{"compound": "homogeneous gas reaction in which SnCl4 and SiH(CH3)3 swap ligands to yield SnHCl3 and SiCl(CH3)3", "method": "ωB97X-D3(BJ)", "r(Sn–H) for the bond formed in the first product [angstrom]": 1.69, "BO_Mayer(Sn–H) of the new bond in product 1": 0.91, "Hirshfeld charge of Sn in the first product [e]": 0.55, "length of the newly formed Si–Cl bond in the second product [angstrom]": 2.08, "Si-Cl Mayer BO (bond formed, product 2)": 1.09, "Hirshfeld charge on Si in the second product [e]": 0.39}